DFT results

crystal, system, method, remark, "mean initial-state Zn 1s binding-energy shift (of the 38 bonded to 4 O, relative to the mean of all) [eV]", "mean initial-state Zn 1s binding-energy shift (of the 10 bonded to 5 O, relative to the mean of all) [eV]"
a-Ga-Zn-O (cation ratio Ga:Zn = 1:2), "48 Zn atoms, quenched structure 3, no defects", r2SCAN, not checked against measurements; a learned potential made the glass, 0.02, -0.06